First-principles data

At the transition-state theory on HSE06-D3(BJ)//r²SCAN+rVV10 level, the reaction O-[C3H9Si]* + Hf(OiPr)4 → O-Hf(OiPr)3* + [C3H9Si]OiPr (Hf(OiPr)4 = tetraisopropoxohafnium) at a full inhibitor layer of (dimethylamino)trimethylsilane (bound by SiMe3(NMe2) + H* → SiC3H9* + C2H7N; 2.8 per nm²), less one molecule per cell, on amorphous SiO2 with 4.1×10¹⁴ OH/cm² (1.45 nm² cell, gas at 10 Pa) (remark: not checked against measurements; crowded by its periodic images; from a constrained structure, not a true saddle; one patch of a glass that a learned potential made; the slab has a lower form; the top may be a constrained point on the way into the layer; with estimated vibrations) shows a log k (base 10, k in s⁻¹) for the surface reaction from the adsorbed state at 250 °C of 4.3.